Computed values

GeSi3 (#115), N_Ge, an ordered alloy
functional: HSE06
remark: this method missed its lab check
q_max (stable charge states): 1 e
lower end of the stable charge-state range: -1 e

gas-phase ion-pair formation e⁻ + MoO(acac)2 → MoO(acac)⁺ + acac⁻ + e⁻, acac: acetylacetonato
functional: r2SCAN-D4//ωB97X-D3(BJ)
remark: not checked against measurements
thermochemical threshold E_th(0 K): 7.84 eV

decomposition of the PH adsorbate to H and P adatoms on mixed Co/Si-terminated CoSi(100)
functional: r2SCAN+rVV10//rev-vdW-DF2
remark: the same calculation in rev-vdW-DF2 missed its lab check; the slab's lower magnetic state isn't used
transition-state energy relative to the adsorbed reactant: 0.03 eV

Ru-substituted Rh(110) (one host atom replaced in the top layer)
functional: BEEF-vdW on rescaled rev-vdW-DF2 geometries
remark: the same calculation in rev-vdW-DF2 missed its lab check on pure metals
energy to replace one rhodium atom with ruthenium using the elemental solids as reservoirs: 0.43 eV
impurity segregation energy, E(this site) − E(same site type 5.2 Å deep): 0.39 eV

gas-phase reaction [Mg(SiMe3)2]2 → 2 Mg(SiMe3)2
functional: a collision-limit estimate on ωB97M-V//PBE0-D3(BJ)
remark: not checked against measurements
upper limit of log10 k∞ (k∞ in s⁻¹) at 200 °C: 11.5
upper limit of log10 k∞ (k∞ in s⁻¹) at 300 °C: 12.9

gas-phase bond fission of SiCl3(O2CH) yielding SiCl2(O2CH) + Cl
functional: PBE0-D3(BJ)//ωB97X-D3(BJ)
remark: not checked against measurements
energy required to break the bond at T = 0 K: 4.64 eV

unsupported ultrathin film of rutile-phase TiO2 (P42/mnm) consisting of 6 cation planes parallel to (101), 2×1 cell, with 1 H2O taken up on each face per 50 Å² cell
functional: PBEsol on r2SCAN+rVV10 geometries
remark: not checked against measurements; sensitive to the arrangement of H
absolute vacuum-level difference between the two surfaces: 0.00 eV

Chevrel phase InMo6Se8 (R-3), r2SCAN structure
functional: r2SCAN+SOC + Boltzmann transport with a constant mean free path
remark: the same calculation in r2SCAN missed its lab check
apparent carrier conc. n_Hall at 295 K (from magnitude of avg. R_H): 6.93 ×10²² cm⁻³
Hall mobility per nm of mean free path at 295 K: 0.198 cm² V⁻¹ s⁻¹

1T-HfSe2 monolayer, free-standing, with one top-side Se point vacancy and one Pt atom
functional: r2SCAN+rVV10
remark: this method missed its lab check
E_ads at the most favorable site, referenced to the isolated atom, positive for binding: 7.69 eV
transition-state energy relative to the isolated atom, for passage through the sheet: -5.57 eV
E_f at the lowest-energy site (μ_Pt = bulk Pt): -1.58 eV
saddle-point energy for Pt permeation through the sheet, relative to bulk Pt: 0.54 eV
energy change from an adatom on the pristine sheet to the most stable site: -3.11 eV
transition-state energy of through-layer migration, adatom on the pristine layer as reference: -1.00 eV

Ni (#225), in shear on (001) along [100], other stresses relaxed
functional: PBEsol
shear stress (true) at 1.4% applied shear strain: 2.10 GPa
shear stress (true) at 3.5% applied shear strain: 5.10 GPa
shear stress (true) at 7% applied shear strain: 9.28 GPa
shear stress (true) at 10.5% applied shear strain: 11.8 GPa
shear stress (true) at 12.2% applied shear strain: 12.2 GPa
shear stress (true) at 14% applied shear strain: 11.9 GPa

gaseous SiH2(OEt)2⁺, doublet, cation of: diethoxysilane
functional: ωB97X-D3(BJ)
Si(center)–H(ligand) distance: 1.475 Å
shortest Si–O bond length (central atom to ligand): 1.602 Å
max. central atom-ligand distance d(Si-O): 1.761 Å
θ(H–Si–H): 115 degrees
θ_min(H–Si–O): 100 degrees
maximum H-Si-O angle: 117 degrees

CH3CH2NHCH3 adsorbed on Ru(10-15)
functional: RPBE//rev-vdW-DF2
remark: the same calculation in rev-vdW-DF2 missed its lab check on binding energies
harmonic ΔG_ads at 200 °C, 10 Pa: 0.66 eV
harmonic ΔG_ads at 300 °C, 10 Pa: 0.93 eV
harmonic ΔG_ads at 400 °C, 10 Pa: 1.19 eV

neutral He atom interacting with a neutral Ag atom in vacuum, lowest electronic state found, the interaction energy over the bare nuclei's repulsion
functional: scalar-relativistic r2SCAN
remark: not checked against measurements
screening function Φ(R = 1.3 Å): 0.00449
screening function Φ(R = 1.4 Å): 0.00321
screening function Φ(R = 1.5 Å): 0.00234
screening function Φ(R = 1.6 Å): 0.00174
screening function Φ(R = 1.8 Å): 0.00102
screening function Φ(R = 2 Å): 0.000635

gas-phase dissociation SeCl(OEt)⁻ → SeCl + OEt⁻
functional: ωB97M-V//ωB97X-D3(BJ)
remark: not checked against measurements
reaction energy for dissociation at 0 K: 2.39 eV

monoclinic ZrO2 (P21/c), interstitial N, charge +2, C1 symmetry
functional: HSE06 at r2SCAN's lattice
interatomic distance d_N–O from the defect N, averaged over 2 adjacent O atoms: 1.348 Å

dried non-crystalline SiO2 with strained, surface-exposed Si and free OH at an areal density of 1.4 nm⁻², O atom (bonded to H and C; donating an H bond to O) of intact adsorbed CF3COOH, coverage 0.69 per nm²
functional: r2SCAN on r2SCAN+rVV10 geometries
remark: one small patch, and a learned potential made the glass; the surface is metastable, as it has a lower form; at best metastable, as a reacted form is lower; less sure, as electrons probably drifted into a level that the hole pulls down
Bader atomic charge q(O) in the core-hole final state, hole charge counted: -0.73 e
gain in QTAIM electron population of the adsorbate due to the core hole (exaggerates the charge transfer): 0.19

bare W(110), reaction HfCp(OMe)3 → C8H13HfO3* + H* (by C-H scission; HfCp(OMe)3 = (cyclopentadienyl)trimethoxohafnium) at a full inhibitor layer of aniline (bound by aniline → C6H6N* + ½ H2; 2.0 per nm²), 1.48 nm² cell
functional: r2SCAN+rVV10
QTAIM charge of the reacting W atom at the transition state: 0.23 e
QTAIM charge of the reacting C atom at the transition state: -0.33 e
QTAIM charge of the reacting H atom at the transition state: -0.09 e

[MoO2(C2H2O3)(OH)(H2O)]⁻(aq), distorted octahedral, singlet, ligand bound by 1 alcohol O and 1 carboxyl O; ligand, in any protonation state: glycolate
functional: ωB97M-V/SMD//B3LYP-D4 with no outer waters
IAO partial charge of Mo: 1.86 e
intrinsic atomic orbital charge on the glycolate ligand: -1.17 e
OH ligand charge (IAO): -0.44 e
average IAO charge per oxo ligand: -0.67 e
IAO charge on the water ligand: 0.08 e
max q_IAO(H): 0.422 e

a-In–Ga–Zn–O with cation ratio In:Ga:Zn = 2:3:1, O atom (bonded to 2 In and 2 Zn; 3.50 Å from the defect) at an O vacancy holding one H (charge -1; as H on metal; the missing O was bonded to 2 In, 1 Ga and 1 Zn; nearest metals In at 1.5 Å, In at 1.8 Å, In at 2.6 Å, In at 2.8 Å and Ga at 3.4 Å)
functional: LAK on r2SCAN geometries
remark: such values missed their lab check; a learned potential made the glass; metals trap two of the electrons, and in HSE06 such forms are almost never as stable as charge +1; the sign means little, as η is near 1
¹⁷O quadrupolar coupling constant C_Q: 1.19 MHz

gas-phase reaction AlMe2Et → AlHMe2 + C2H4
functional: ωB97M-V//PBE0-D3(BJ)
remark: not checked against measurements
enthalpy change of the reaction at 298 K: 120.6 kJ mol⁻¹
Gibbs free energy change of the reaction at 298 K and 1 bar: 82 kJ mol⁻¹
Gibbs free energy change of the reaction at 500 K and 1 bar: 54 kJ mol⁻¹
Gibbs free energy change of the reaction at 700 K and 1 bar: 27 kJ mol⁻¹

cristobalite-like GeSe2 (#122), B_Ge
functional: r2SCAN+rVV10
unpaired electron count at charge +1: 0.0
unpaired electron count at charge 0: 1
unpaired electron count at charge -1: 0.0

neutral K atom interacting with a neutral As atom in vacuum, lowest electronic state found, spin-unrestricted
functional: scalar-relativistic r2SCAN
total spin squared ⟨S²⟩ at an interatomic distance of 1.8 Å: 0.00
total spin squared ⟨S²⟩ at an interatomic distance of 2 Å: 0.00
total spin squared ⟨S²⟩ at an interatomic distance of 2.2 Å: 2.01
total spin squared ⟨S²⟩ at an interatomic distance of 2.4 Å: 2.01
total spin squared ⟨S²⟩ at an interatomic distance of 2.6 Å: 2.01

monoclinic HfO2, C_O-C_O complex, in its lowest form at each charge
functional: r2SCAN
remark: not checked against measurements
relaxation volume in charge state +1 with the Fermi level at the valence band maximum: 2.1 Å3
charge-state +1 relaxation volume, Fermi level pinned to the conduction band edge: 2.9 Å3

perovskite-type BaTiO3 with 2 Ta on the Ti sublattice and 1 vacancy on the Ba sublattice per 8 formula units, lowest arrangement found, stress-free, space group Cm, pseudocubic axes a ≤ b ≤ c
functional: LDA
remark: not checked against measurements; includes local shifts around the defects
site-averaged Ti polar displacement δ_a: 0.057 Å
mean Ti polar displacement along the b axis: 0.057 Å
mean Ti polar displacement ⟨u_c⟩: 0.105 Å